Simulation summary

r2SCAN meta-GGA run on InGaZnO4 with an amorphous structure, O atom (bonded to 2 In and 2 Zn; 3.81 Å from the defect) at interstitial H (charge -1; as a hydroxyl; nearest metals In at 2.5 Å, Ga at 2.6 Å, Ga at 2.7 Å, In at 2.8 Å and Ga at 2.9 Å) (remark: such values missed their lab check; a learned potential made the glass; metals trap two of the electrons, and in HSE06 such forms are almost never as stable as charge +1) finished: quadrupole coupling C_Q of ¹⁷O = -3.30 MHz, field-gradient asymmetry η = 0.41